First-principles data

Crystal; Case; Functional; Remark; Result
dissociation of adsorbed CH3CH(CH3)OH into adsorbed CH3C(CH3)OH and H on Cl-precovered Ru(0001) (5.9 Cl atoms per nm²); A = 1.02 nm²; rev-vdW-DF2; "the barrier may be too high, as the path starts above the reactants' lowest state; the barrier may be too low, as DFT didn't follow the whole path"; "transition-state C–H bond length for the bond being broken 2.20 Å; ν‡ (magnitude of the imaginary frequency, fixed slab) 312 cm^-1; transition-state net Bader charge of the adsorbate 0.38 e; zero-point energy contribution to the forward activation barrier -0.22 eV"
the reaction Ir(hfac)(CO)2* + O* → Ir(CF3C(O)CC(CF3)O)(CO)2* + OH* on Ir(211) precovered with 5.5 O per nm²; 1.82 nm² cell, hfac: hexafluoroacetylacetonate; rev-vdW-DF2; "the layer rearranges into a higher form than its reference, and a lower one may exist; the search may have missed a lower arrangement of the layer"; "transition-state C–H bond length for the bond being broken 1.33 Å; transition-state H–O distance for the bond being formed 1.30 Å; ν‡ (magnitude of the imaginary frequency, fixed slab) 1243 cm^-1; transition-state net Bader charge of the adsorbate -0.76 e; zero-point energy contribution to the forward activation barrier -0.16 eV"
reaction Rh(acac)(cod)* → Rh(cyclo[CH2CH2CHCHCH2CHCHCH])(acac)* + H* on Rh(100); acac: acetylacetonate, cod: 1,5-cyclooctadiene; rev-vdW-DF2; -; "transition-state C–H bond length for the bond being broken 1.50 Å; ν‡ (magnitude of the imaginary frequency, fixed slab) 756 cm^-1; transition-state net Bader charge of the adsorbate -0.54 e; zero-point energy contribution to the forward activation barrier -0.17 eV"
CHCHCCHC* → CHCHCCC* + H* on Co/Si-terminated CoSi2(110); -; rev-vdW-DF2; -; "transition-state C–H bond length for the bond being broken 1.65 Å; ν‡ (magnitude of the imaginary frequency, fixed slab) 908 cm^-1; transition-state net Bader charge of the adsorbate -2.75 e; zero-point energy contribution to the forward activation barrier -0.16 eV"
reaction Cu(iPr-amd)* → Cu(CH3CH(CH2)NC(CH3)NCH(CH3)CH3)* + H* on Al-terminated θ-CuAl2(001) precovered with 1.1 iPr-amd per nm²; 1.83 nm² cell, iPr-amd: N,N'-diisopropylacetamidinate; rev-vdW-DF2; -; "transition-state C–H bond length for the bond being broken 1.56 Å; ν‡ (magnitude of the imaginary frequency, fixed slab) 1266 cm^-1; transition-state net Bader charge of the adsorbate -2.08 e; zero-point energy contribution to the forward activation barrier -0.19 eV"